Computed values

compound  symmetry  system  method  computed bandgap [eV]
Cd3Pb2S4Se  Imm2  under biaxial strain of +0.75% in the (001) plane  rev-vdW-DF2  0.96